Simulation summary

- intermetallic La2PtAuZn4 (No. 38), Cu-on-Pt substitution, substituted fraction x = 1/4: WC (remark: doubtful: it includes the strain energy of another functional's geometry) substitutional energy 1.67 eV
- Ti3Nb2Ru5 (P2/m): PBEsol (remark: without LO-TO splitting) ω_max(Γ) 299 cm⁻¹
- CaIrO3-type magnesium metasilicate (110), 5.2 Å slab: HSE06 surface energy γ 0.93 J/m²
- In2Si2O7 (C2/m), Li substituting for In, 1 in 6: r2SCAN+rVV10 net magnetic moment of the simulation cell (spin only) 2 μB, largest atomic spin magnetic moment 0.308 μB
- TaNb3C2N2 (P-6m2), (11-20) surface, 4.5 Å film: mBEEF E_vac − EF 4.02 eV
- Ta4MoS3Se7 (No. 160): r2SCAN+SOC density of states within about 0.4 eV of the Fermi energy 0.500 states/eV per atom
- GaAlNSb (No. 9), neutral Sb vacancy, supercell of 40 atoms: PBEsol (remark: doubtful) theoretical maximum gap around the Fermi energy 0.249 eV
- Ga6P2AsSb3 (No. 156), Se-on-Sb substitution (site 2 of 3), substituted fraction x = 1/9: LDA (remark: doubtful: it includes the strain energy of another functional's geometry) substitutional energy -0.32 eV